{"compound": "fluorinated m-HfO2(-111) slab with 18.3 F atoms per nm² of surface", "system": "F atom (bonded to Si; one of 3 alike) of intact adsorbed SiF4, surface coverage 0.76 nm⁻²", "method": "PBEsol ΔSCF on r²SCAN+rVV10 geometries", "remark": "its lab check passed, but had no case like this; the surface is metastable, as it has a lower form", "core-level F 1s binding energy (from the vacuum level of the adsorbate-free surface, calibrated to one measured line) [eV]": 694.03}
{"compound": "surface-hydroxylated (0001) α-Al2O3 (areal density of bridging OH = 15.3 nm⁻²)", "system": "F atom (in a molecule with no bond to the surface; bonded to Cl) of intact adsorbed ClF3, surface coverage 0.73 nm⁻²", "method": "HSE06 ΔSCF on r²SCAN+rVV10 geometries", "remark": "its lab check passed, but had no case like this; less sure, as electrons probably drifted into a level that the hole pulls down; a charge-transfer final state, so the main line may lie higher", "core-level F 1s binding energy (from the vacuum level of the adsorbate-free surface, calibrated to one measured line) [eV]": 689.74}